Computed values

P substituting for S (site 1 of 2) in Zn3S2Se in P21 (1 in 8) was studied in DFT-PBEsol, where its energy of substitution equals 2.13 eV. Tungsten on the sodium site in tetragonal Sn₅Na in P4̄2₁m (1 in 4) was studied in DFT-PBEsol, where its energy of substitution equals 4.34 eV. Lithium on the zinc site in monoclinic ZnCdMgO₃ in Cm (1 in 6) was studied in DFT-PBEsol, where its energy of substitution equals 0.99 eV. Magnesium on the aluminum site (site 1 of 2) in rhombohedral Al₂Hg₃S₆ in R3 (1 in 6) was studied in RPBE (remark: doubtful: it includes the strain energy of another functional's geometry), where its energy of substitution equals 0.67 eV. Molybdenum on the arsenic site in orthorhombic vanadyl arsenate in Pmn2₁ (1 in 4) was studied in PBE+D3(BJ), where its energy of substitution equals -4.02 eV. Within DFT-PBEsol, carbon on the silicon site (site 1 of 2) in trigonal ordered Ge₀.₇₅Si₀.₂₅ in P3m1 (1 in 8) (remark: doubtful: it includes the strain energy of another functional's geometry) is found to have an energy of substitution of 2.44 eV. Within RPBE, chlorine on the oxygen site (site 6 of 9) in rhombohedral alite (tricalcium silicate) (1 in 15) (remark: doubtful: it includes the strain energy of another functional's geometry) is found to have an energy of substitution of 4.56 eV. Within DFT-PBEsol, gallium on the lead site in tetragonal PbSnS₂ in P4/mmm (1 in 8) (remark: doubtful) is found to have an energy of substitution of 0.62 eV. Tungsten on the molybdenum site (6-fold site) in trigonal MoHfCN in P3 (1 in 9) was studied in PET-MAD-S 1.6 (machine-learned potential), where its energy of substitution equals 0.08 eV. Within DFT-r2SCAN, In substituting for Si (site 2 of 3) in GeSi5C5Sn in R3 (1 in 10) (remark: doubtful) is found to have an energy of substitution of 3.49 eV. Nitrogen on the carbon site (site 1 of 5) in trigonal silicon carbide in P3m1 (1 in 20) was studied in SevenNet-l3i5 (machine-learned potential), where its energy of substitution equals -0.98 eV. Within MS2, Nb substituting for Mo in WMoGeSi3 in P4mm (1 in 4) (remark: doubtful: it includes the strain energy of another functional's geometry) is found to have an energy of substitution of 0.04 eV. Within DFT-PBEsol, a substitutional silver dopant in copper (1 in 27) is found to have an energy of substitution of 0.45 eV. Strontium on the barium site (site 1 of 2) in orthorhombic Ti₂HfBa₃O₉ in Pmm2 (1 in 6) was studied in DFT-PBE, where its energy of substitution equals -0.01 eV. Selenium on the antimony site in trigonal ordered GaP₀.₅As₀.₂₅Sb₀.₂₅ in P3m1 (1 in 4) was studied in PBE+D3 (remark: doubtful: it includes the strain energy of another functional's geometry), where its energy of substitution equals -0.68 eV. Within rev-vdW-DF2, iron on the tungsten site in trigonal WZrS₃Se in P3m1 (1 in 4) is found to have an energy of substitution of 2.43 eV. Oxygen on the carbon site in trigonal Mo₃TiCN₃ in P3m1 (1 in 4) was studied in DFT-PBE (remark: doubtful: it includes the strain energy of another functional's geometry), where its energy of substitution equals -1.12 eV. Antimony on the germanium site (site 2 of 3) in monoclinic ordered Ge₁.₅Si₁.₅N₄ in Cc (1 in 6) was studied in SevenNet-0 (machine-learned potential), where its energy of substitution equals 2.47 eV. Lead on the copper site (site 1 of 2) in tetragonal ordered CuIn₀.₅Ga₀.₅S₂ in I4̄ (1 in 8) was studied in DFT-PBE, where its energy of substitution equals 1.79 eV. Within DFT-PBE, vanadium on the zirconium site in cubic ordered Hf₀.₂₅Zr₀.₇₅C in Pm3̄m (1 in 12) (remark: doubtful: it includes the strain energy of another functional's geometry) is found to have an energy of substitution of 1.82 eV. Selenium on the arsenic site (site 2 of 4) in rhombohedral ordered Ga₀.₂Al₀.₈P₀.₂As₀.₈ in R3m (1 in 16) was studied in MACE-MPA-0 (machine-learned potential), where its energy of substitution equals -0.27 eV. Within DFT-PBEsol, aluminum on the magnesium site in rhombohedral Ni₃Mg₃As₄ in R3m (1 in 9) is found to have an energy of substitution of 0.66 eV. Lead on the aluminum site in trigonal Al₂YN₃ in P3̄m1 (1 in 8) was studied in DFT-PBE, where its energy of substitution equals 6.13 eV. Within SCAN, La substituting for Ca in CaIn2 in P63/mmc (1 in 12) (remark: doubtful: it includes the strain energy of another functional's geometry) is found to have an energy of substitution of -0.09 eV.